- ordered CdSe0.5Te0.5 (No. 115): WC cell volume per atom 31.3 A^3/atom
- Ga4Al4N3As5 (No. 6): PBEsol cell volume per atom 17.5 A^3/atom
- GeSSe (No. 1): PBE+D3(BJ) (remark: doubtful: it includes the strain energy of another functional's geometry) relative energy vs. I212121 ordering 0.886 meV per atom
- AlB2-type VB2 (P6/mmm), -3% biaxial strain in the (0001) plane: MACE-MPA-0 (machine-learned potential) lowest zone-centre optic mode frequency (negative when imaginary) 444.0 cm-1
- Na3LiCrO4 (No. 2): PBE+U unit-cell parameter a 5.471 Å, b lattice parameter 5.674 Å, lattice parameter c 8.634 Å
- ZrPtS2Se2 (No. 6): r2SCAN+rVV10 hole eff. mass (directional harmonic avg.) 0.696 m_0
- 2H-LiNbS2 (No. 194), under 4 GPa: GW (G₀W₀@PBE) computed VBM–CBM gap 1.07 eV
- TaSiC2 (No. 186): LDA density of states within about 0.2 eV of the Fermi energy 0.355 states/eV per atom